First-principles data

1. WSSe, free-standing 2D crystal, two layers, parallel, Se over W: PET-OMat-S+D3(BJ) (machine-learned potential) binding energy per unit area between the two layers 0.534 J/m^2